Calculated properties

Compound; Space group; System; lab value; Theory; Result
Zn7S4Se3; Cm; -; -; r²SCAN; "lattice parameter a 16.96 angstrom; b lattice parameter 3.895 angstrom; c-axis lattice parameter 9.533 angstrom"
GeS2; I-42d; Cd substituting for Ge, 1 in 10; -; r²SCAN; "lattice parameter a 5.550 angstrom; c-axis lattice parameter 9.390 angstrom; doped-site bond distance d_avg, averaged over the 4 nearest neighbours 2.514 angstrom; per-atom volume change ΔV/V0 0.054 %"
Ga5AlP2As4; P3m1; C substituting for P (site 2 of 2), 1 in 8; -; r²SCAN; "lattice parameter a 3.914 angstrom; c-axis lattice parameter 19.45 angstrom; doped-site bond distance d_avg, averaged over the 4 nearest neighbours 2.068 angstrom; per-atom volume change ΔV/V0 -1.911 %"
SrIn6Ga2; P4/mmm; Ga-site Ge, substituted fraction x = 1/8; -; r²SCAN; "lattice parameter a 4.523 angstrom; c-axis lattice parameter 11.29 angstrom; avg. dopant–NN distance 2.480 angstrom; per-atom volume change ΔV/V0 0.412 %"
tetragonal InTe; -; -; a = 8.444, c = 7.136 Å (B37); r²SCAN; "lattice parameter a 8.590 angstrom; c-axis lattice parameter 7.203 angstrom"
InGa3Al2As6; C2; Ga-site Zn (site 1 of 2), substituted fraction x = 1/12; -; r²SCAN; "lattice parameter a 12.81 angstrom; b lattice parameter 5.752 angstrom; c-axis lattice parameter 8.098 angstrom; doped-site bond distance d_avg, averaged over the 4 nearest neighbours 2.454 angstrom; per-atom volume change ΔV/V0 -0.120 %"
TaPd9Zn2; P4/mmm; -; -; r²SCAN; "lattice parameter a 3.899 angstrom; c-axis lattice parameter 11.68 angstrom"
orthorhombic SrCuO2; -; Sr-site La, substituted fraction x = 1/8; -; r²SCAN; "lattice parameter a 3.584 angstrom; b lattice parameter 16.11 angstrom; c-axis lattice parameter 3.962 angstrom; doped-site bond distance d_avg, averaged over the 7 nearest neighbours 2.536 angstrom; per-atom volume change ΔV/V0 0.301 %"
Sc4BiTe2Se; P2/m; Bi-site W, substituted fraction x = 1/4; -; r²SCAN; "lattice parameter a 7.149 angstrom; b lattice parameter 4.102 angstrom; c-axis lattice parameter 7.118 angstrom; doped-site bond distance d_avg, averaged over the 6 nearest neighbours 2.580 angstrom; per-atom volume change ΔV/V0 -0.095 %"
Ti2Sn; P6_3/mmc; Sn-site Li, substituted fraction x = 1/12; -; r²SCAN; "lattice parameter a 4.710 angstrom; c-axis lattice parameter 5.631 angstrom; doped-site bond distance d_avg, averaged over the 11 nearest neighbours 2.892 angstrom; per-atom volume change ΔV/V0 -0.622 %"
ZnSbN; Cm; Zn-site Al (site 2 of 2), substituted fraction x = 1/10; -; rVV10; "lattice parameter a 8.105 angstrom; b lattice parameter 3.359 angstrom; c-axis lattice parameter 10.89 angstrom; doped-site bond distance d_avg, averaged over the 7 nearest neighbours 2.826 angstrom; per-atom volume change ΔV/V0 0.921 %"
LaAuSi; P6_3/mmc; Au-site Cu, with 12.5% copper; -; r²SCAN; "lattice parameter a 4.342 angstrom; c-axis lattice parameter 8.525 angstrom; doped-site bond distance d_avg, averaged over the 3 nearest neighbours 2.416 angstrom; per-atom volume change ΔV/V0 -0.934 %"